| Crystal | Space group | System | Method | Remark | Result |
|---|---|---|---|---|---|
| W2P3 | C2/m | - | DFT (PBEsol) | - | formation energy -0.5 eV per atom |
| ZnMn2SnO6 | R3 | - | DFT (r2SCAN) | - | largest spin moment on one atom 4.075 μB |
| Ba2AuN2 | P-1, #2 | neutral N-site vacancy, 30-atom supercell, referenced to the pure elements | hybrid DFT (HSE06) | doubtful: it includes the strain energy of another functional's geometry | formation energy 0.6 eV |
| Al6N2P3As | Cm | Ga substituting for Al (site 6 of 6), 1 in 18 | r2SCAN+rVV10 | - | substitution energy 0.8 eV |